Computed values

Q: What does DFT (r2SCAN) give for a neutral O interstitial defect (O_i) in Y-Zn compound Y3Zn (P4/mmm) (calculated in a cell of 32 atoms)?
A: The electronic DOS in a window of about ±0.4 eV centered on the Fermi energy is 1.124 states/eV per atom.

Task: estimate the DFT (PBEsol) result for a neutral Cu vacancy in Ta2CuAl5 (P4/mmm) (32-atom cell).
Answer: electronic DOS in a window of about ±0.4 eV centered on the Fermi energy 0.569 states/eV per atom

Task: estimate the hybrid DFT (HSE06) result for LaFe2PN (Cmcm).
Answer: electronic DOS in a window of about ±0.4 eV centered on the Fermi energy 0.367 states/eV per atom

Q: What does DFT (r2SCAN) give for a neutral Hf vacancy (V_Hf) (site 4 of 4) in Hf4Ti2CN5 (P3m1) (calculated in a cell of 48 atoms)?
A: The electronic DOS in a window of about ±0.4 eV centered on the Fermi energy is 0.286 states/eV per atom.